Calculated properties

Ag7Al (P-1, triclinic), neutral V(Ag) center (site 4 of 4), 24 atoms/cell by hybrid DFT (HSE06) → density of states within about 0.4 eV of the Fermi level 0.245 states/eV per atom
VNbO4 (P2/c), (001) surface, 7.5 Å film by DFT-PBEsol → work function 4.4 eV
LaAg4Al2, (100) film, thickness: approx. 10 Å, indexing: ordered cell by DFT (r2SCAN) (remark: doubtful) → density of states within about 0.2 eV of the Fermi level 0.496 states/eV per atom
Ca4PrB3O10 (Cm) by HISS (remark: doubtful) → calculated widest gap near the Fermi level 6.182 eV
Na3Sr3AsPSb (P-6, hexagonal) by hybrid DFT (HSE06) → hole mass (harmonic mean over directions) 0.366 m_e, energy of mixing from Na3Sr3P2Sb and Na3Sr3As2Sb in the P-62m structure 0.776 meV/atom
Mg2Ti3AlS8 (R-3m, rhombohedral), neutral V(Ti) center, vs. pure elements, 28 atoms/cell by r2SCAN+D3(BJ) (remark: doubtful: it includes the strain energy of another functional's geometry) → defect formation energy 4.3 eV
In5P3Sb2 (C2), (100) surface, 19.4 Å film by DFT (LDA) (remark: doubtful: it includes the strain energy of another functional's geometry) → surface energy 0.9 J/m2
Eu2O2S (P-3m1, trigonal), (11-20) slab, slab thickness = 3.8 Å by DFT-PBEsol → work function 4.3 eV